Calculated properties

* Si(100)(2×1)-Cl, one Cl atop each dimer atom, etch step (*Ge)(*Si)SiCl2 + Cl2(g) → (*Si)SiCl3 + *GeCl (Cl2 breaking the Si-Ge back bond; once the site has reacted with 1 Cl2; Ge in place of one of the site's Si neighbours), 1.18 nm² cell: r²SCAN+rVV10 (remark: includes the strain of a crowded layer) length of the Si–Cl bond formed in the reaction, in the product geometry 2.08 angstrom, length of the Ge–Cl bond formed in the reaction, in the product geometry 2.26 angstrom
* the aqueous oxidation of the Si-Si bond of Si(OH)3-SiH3 (a cluster model of silicon) by H2O2 with F⁻, 3 further explicit waters, etchant at 1 mol/L, its parts already together, multistep oxidation: ωB97M-V/SMD//B3LYP-D4 (remark: this method missed its lab check) G_rel of the reactant complex (RC) at 25 °C, with the infinitely separated reactants set to zero 5.5 kJ/mol, ΔG(separated reactants → TS1) for Si-O formation with 2 H transfers at 25 °C 59.8 kJ/mol, Gibbs free energy of the intermediate (adduct) relative to the separated reactants at 25 °C 50.7 kJ/mol, free energy of the second transition state (Si–O bond forming, Si–Si and O–O bonds breaking, hydrogen transfer) with respect to the isolated reactants at 25 °C 78.2 kJ/mol, Gibbs free energy change from the separated reactants to the product complex at 25 °C -545.0 kJ/mol